{"formula": "(101̄0) face of α-quartz SiO₂ carrying 7.6 vicinal silanol groups per nm²", "case": "etch step (*O)3SiF + HF(g) → (*O)2SiF2 + *OH (HF breaking the Si-O back bond), in-plane cell area of 1.31 nm²", "xc": "r2SCAN+rVV10", "Si-F distance at the transition state (a bond that the reaction forms) [Å]": 2.06, "O-H distance at the transition state (a bond that the reaction forms) [Å]": 1.11, "F-H distance at the transition state (a bond that the reaction breaks) [Å]": 1.27, "Si-O distance at the transition state (a bond that the reaction breaks) [Å]": 1.78, "lower bound on the transition state's imaginary frequency [cm-1]": 462}